* MgZnNi3O8 in R3m: r2SCAN+U crystal density 4.86 g/cc, energy relative to competing phases 157 meV per atom
* TiVB4 in P6/mmm: r2SCAN meta-GGA crystal density 4.84 g/cc, energy relative to competing phases 4 meV per atom, cohesive energy 6.61 eV per atom, DOS(EF) 0.31 per eV per atom
* Bi2GeTe4 in R-3m: vdW-DF-cx crystal density 7.50 g/cc, energy relative to competing phases 4 meV per atom; vs expt.: density 7.512 g/cm³ (trigonal, X-ray density)
* Sr4IrO6 in R-3c: r2SCAN meta-GGA crystal density 6.51 g/cc, energy relative to competing phases -22 meV per atom, cohesive energy 5.35 eV per atom
* Zr3Zn3C in Fd-3m: r2SCAN meta-GGA crystal density 7.08 g/cc, energy relative to competing phases -8 meV per atom, cohesive energy 4.72 eV per atom, DOS(EF) 0.70 per eV per atom
* Li3Co2GaO6 in C2/m: r2SCAN+U crystal density 5.11 g/cc, energy relative to competing phases 14 meV per atom
* TiSn2O4 in P4_2/mbc: r2SCAN+rVV10 crystal density 5.47 g/cc, energy relative to competing phases 28 meV per atom, cohesive energy 5.58 eV per atom
* inverse trirutile Cr2WO6: r2SCAN+U crystal density 6.81 g/cc, energy relative to competing phases -19 meV per atom; vs expt.: density 6680 kg/m³
* BaMgCl4 in I41/a: r2SCAN+rVV10 crystal density 2.97 g/cc, cohesive energy 4.14 eV per atom
* chalcopyrite BeGeP2: r2SCAN meta-GGA crystal density 3.40 g/cc, energy relative to competing phases -40 meV per atom, cohesive energy 3.95 eV per atom
* Zn2GeTe4 in I-42m: r2SCAN+rVV10 crystal density 5.60 g/cc, energy relative to competing phases 17 meV per atom, cohesive energy 2.80 eV per atom
* SmMoO4Cl in C2/m: HSE06 hybrid DFT crystal density 4.52 g/cc